Q: What does PBEsol on r²SCAN geometries give for interstitial Al in amorphous Ta39Al14N47 (seeded in the largest open-volume sites and relaxed, site-averaged) (remark: not checked against measurements; a learned potential made the glass)?
A: The formation energy with μ_Al = E(bulk Al) is 0.62 eV.

Q: What does r²SCAN on r²SCAN+rVV10 geometries give for N substituting for O at the 180° domain wall on (010) in ferroelectric orthorhombic (Pca2_1) Hf0.5Zr0.5O2 (DW with tetragonal motif retained and polar layers lined up, [001] layered cation order, net defect charge -1 e, frac. coords (0.25, 0.75, 0.25) in the nonpolar parent, O site (CN 3), 53 Å² of DW per defect) (remark: not checked against measurements; the wall slides freely from some places; the wall is held partway through a step, so it depends on the defects' spacing; uncorrected for its images' field, which can attract the wall)?
A: The domain-wall binding energy of the defect (positive = bound) is 0.200 eV.

Q: What does r2SCAN give for an O atom (neighbours Zn at 1.94 Å (which has 4 O), Zn at 1.95 Å (4 O), Zn at 2.01 Å (4 O), Zn at 2.02 Å (3 O); 2.6 Å from the defect) at an O vacancy (charge 0; the missing O was bonded to 1 In and 3 Zn; nearest metals Zn at 1.5 Å, Zn at 1.7 Å, In at 1.9 Å, Zn at 2.5 Å and Zn at 3.6 Å) in amorphous In-Ga-Zn oxide (In:Ga:Zn = 1:1:4) (remark: such values missed their lab check; a learned potential made the glass)?
A: The ¹⁷O quadrupolar coupling constant C_Q is 1.61 MHz and the EFG asymmetry parameter η is 0.35.

Task: estimate the harmonic transition-state theory on r²SCAN+rVV10//rev-vdW-DF2 result for the reaction Pt(CH3)2(cod)* + H* → Pt(CH3)(cod)* + CH4* on Si-terminated PtSi(011) (axes b < a < c) (cod: 1,5-cyclooctadiene) (remark: the same calculation in rev-vdW-DF2 missed its lab check on barriers).
Answer: 200 °C forward rate constant per site at unit coverages, log10(k/s⁻¹) 2.0, 300 °C forward rate constant per site at unit coverages, log10(k/s⁻¹) 3.8, 400 °C forward rate constant per site at unit coverages, log10(k/s⁻¹) 5.1 and log10 kb (s⁻¹ per site, unit coverages) at 300 °C -0.5

Q: What does LDA + Kubo-Greenwood on PBEsol geometries give for randomly placed Ni atoms on Al sites in NiAl [Pm-3m] (2.8 per 100 lattice sites, or 6% of the Al sites, atoms at rest, averaged over directions) (remark: not checked against measurements)?
A: The residual electrical resistivity is 10.0 micro-ohm cm and the residual resistivity per unit defect concentration is 3.5 μΩ cm per % of sites.

Q: What does PBEsol ΔSCF on r²SCAN+rVV10 geometries give for a Si atom (in C3H9O3Si; bonded to 3 C, and to O of the surface) of the adsorbed product of the step O-SiMe3* + O3 → O-SiMe2(CH2-OOOH)* (earlier: SiMe3(NMe2) binds at O-H and loses NMe2 as HNMe2) on (101) surface of α-cristobalite SiO2 with a single-silanol density of 4.9 nm⁻² (coverage 0.61 × 10¹⁴ cm⁻²) (remark: its lab check passed, but had no case like this; the product may have lower forms)?
A: The Si 2p3/2 binding energy (referenced to the vacuum level of the adsorbate-free surface, calibrated to one measured line) is 106.65 eV and the ΔEB(Si 2p3/2) relative to the substrate line is -1.75 eV.

Q: What does r²SCAN-D4//ωB97X-D3(BJ) give for the gas-phase dissociative electron attachment e⁻ + Co(CO)2(NO)(NCMe) → Co(CO)2(NO)⁻ + MeCN (NCMe: acetonitrile) (remark: not checked against measurements)?
A: The thermochemical reaction threshold ΔE(0 K) is -0.88 eV.

Q: What does r2SCAN give for an extra In atom in FSG dielectric (SiOF) (7% F) (defect charge +2, energetically preferred site of each cell, arithmetic mean over cells) (remark: the glass is a bond-switching model)?
A: The Bader charge of In is 1.53 e and the net spin moment is 1 Bohr magnetons.